## a-SiO₂ with an OH site density of 4.1 sites/nm², reaction [C2H2N3]* + Ru(EtCp)2 → EtCp* + [C2H2N3]Ru(EtCp) (Ru(EtCp)2 = bis(ethylcyclopentadienyl)ruthenium) at a full inhibitor layer of 1,2,4-triazole (bound by triazole + OH* → C2H2N3* + H2O; 3.4 per nm²), supercell area of 1.45 nm²
ωB97M-V//r2SCAN+rVV10 results
remark: not checked against measurements; a higher saddle may lie on the way; from a constrained structure, not a true saddle; one patch of a glass that a learned potential made; the slab has a lower form
ΔETS (vs. separated reactants): 2.44 eV
energy barrier with respect to the adsorbed state: 3.34 eV

## a-InGaZnO₄ model prepared by cooling at 270 K/ps, O atom (bonded to 1 In and 3 Zn; 3.21 Å from the defect) at an O vacancy holding one H (charge -1; as H on metal; the missing O was bonded to 2 In and 1 Ga; nearest metals Zn at 1.7 Å, In at 2.0 Å, In at 2.5 Å, Zn at 3.0 Å and Ga at 3.5 Å)
HSE06 on r2SCAN geometries results
remark: such values missed their lab check; a learned potential made the glass; it may ionize in a larger cell; metals trap two of the electrons, and in HSE06 such forms are almost never as stable as charge +1; the sign means little, as η is near 1
nuclear quadrupole coupling constant C_Q of ¹⁷O: 2.28 MHz